compound; space group; case; method; optical transition energy (median) [eV]
orthorhombic GeSeS; Pmmn, #59; 4 + 4 superlattice; r²SCAN+D3(BJ); 5.587